First-principles data

GaInAg₂Y₄ (R3̄m), neutral Ga_Y defect (14-fold site), calculated in a cell of 32 atoms
functional: HSE06
N(E) within ~0.4 eV of EF: 0.482 states/eV per atom

Pt2CuGa (I4/mmm), neutral Cu-on-Pt antisite, 32-atom cell
functional: HSE06
N(E) within ~0.4 eV of EF: 0.200 states/eV per atom

CuAg₂SbTe₄ (I4̄2m)
functional: HSE06
N(E) within ~0.4 eV of EF: 0.226 states/eV per atom

Rh2PdSb (I4/mmm), neutral Rh vacancy, 32-atom cell
functional: PBEsol
N(E) within ~0.4 eV of EF: 0.864 states/eV per atom

Hf4Ni4Si5Ge3 (Cm)
functional: PBEsol
N(E) within ~0.4 eV of EF: 0.267 states/eV per atom
frequency of the highest optical mode at Γ in the computed cell: 512.2 1/cm
E_mix (ref. HfNiSi₂ and HfNiGe₂, both Cmcm): 17.70 meV per atom

anti-CdI2-type Ta₂C
functional: AM05
N(E) within ~0.4 eV of EF: 0.283 states/eV per atom

Pd3Pb2Se2 (R-3m), Sn substituting for Pb (6-fold site), 1 in 8
functional: r2SCAN
N(E) within ~0.4 eV of EF: 0.350 states/eV per atom

Y2BiTe (R-3m), neutral O interstitial, 28-atom cell
functional: HSE06
N(E) within ~0.4 eV of EF: 0.298 states/eV per atom

Rh₄TiCa₂As₃ (P4̄m2), Pb_As defect (4-fold site), 1 out of 9
functional: r2SCAN
N(E) within ~0.4 eV of EF: 0.612 states/eV per atom

Nb4Ru (P-1)
functional: optB88-vdW
N(E) within ~0.4 eV of EF: 0.811 states/eV per atom

WRuNi2 (I-4m2), Au substituting for Ru, 1 in 8
functional: r²SCAN+rVV10
N(E) within ~0.4 eV of EF: 0.848 states/eV per atom

Mo₃TiTe₈ (Pmm2)
functional: r²SCAN+rVV10
N(E) within ~0.4 eV of EF: 0.426 states/eV per atom

Ga₃Pt₄Ba₂Sb (C222)
functional: HSE12s
N(E) within ~0.4 eV of EF: 0.320 states/eV per atom

Cu₃AuSr₂As₄ (P4̄m2), Al_As defect (site 1 of 3), 1 out of 16
functional: HISS
N(E) within ~0.4 eV of EF: 0.256 states/eV per atom

V₆Ge₂P (P31m), neutral Va_V defect (14-fold site), calculated in a cell of 27 atoms
functional: r²SCAN+D3(BJ)
N(E) within ~0.4 eV of EF: 0.731 states/eV per atom

NiAs-type NiPo, Au_Ni defect, 1 out of 16
functional: HSE06
N(E) within ~0.4 eV of EF: 0.432 states/eV per atom

CuNiRu₂ (P4/mmm), Mn_Cu defect, 1 out of 9
functional: PBEsol
N(E) within ~0.4 eV of EF: 1.250 states/eV per atom
spin polarization P close to the Fermi level: 0.42 %
highest spin magnetic moment among all atomic sites: 2.297 μ_B

Zr4AlC2Sb (P-6m2), neutral Zr vacancy (site 2 of 2), 32-atom cell
functional: r2SCAN
N(E) within ~0.4 eV of EF: 0.474 states/eV per atom

AuSn2Sb (R3m), neutral Sn vacancy (site 1 of 2), 28-atom cell
functional: r2SCAN
N(E) within ~0.4 eV of EF: 0.455 states/eV per atom

Ba2AuIn4Ge3 (C222), Ga substituting for Ge (4-fold site), 1 in 9
functional: r²SCAN+SOC
N(E) within ~0.4 eV of EF: 0.352 states/eV per atom

Nb₃S (Pm3̄n)
functional: MS-PBEl
N(E) within ~0.4 eV of EF: 0.534 states/eV per atom

1T-TaS₂ (P3̄m1)
functional: v2-sregTM
remark: doubtful: the cell's symmetry or starting geometry may have kept it from a lower structure
N(E) within ~0.4 eV of EF: 0.469 states/eV per atom

Ca2LaYAl4Si4 (C2/m)
functional: r2SCAN
N(E) within ~0.4 eV of EF: 0.382 states/eV per atom
GH: 50.03 GPa
E_VRH: 120.9 GPa
E_mix (ref. CaLaAl₂Si₂ and CaYAl₂Si₂, both P3̄m1): 6.126 meV per atom
ν_VRH: 0.208
longitudinal wave speed cL in a polycrystal: 6.395 km s⁻¹

A15 AlV₃, Ge_Al defect, 25% Ge doping
functional: r2SCAN
N(E) within ~0.4 eV of EF: 1.206 states/eV per atom
spin polarization P close to the Fermi level: -16.40 %
net μ_spin per cell: 5.985 μ_B
highest spin magnetic moment among all atomic sites: 0.391 μ_B